{"compound": "orthorhombic BaH2I", "space_group": "Amm2, orthorhombic", "method": "r²SCAN+rVV10", "electron mass within layers [m_e]": 0.44, "electron density of states mass [m_e]": 1.5, "effective density of conduction states at 300 K [per cm³]": 4.5e+19, "distance to the next conduction band [eV]": 0.77, "hole mass [m_e]": 1.4, "hole mass within layers [m_e]": 2.5}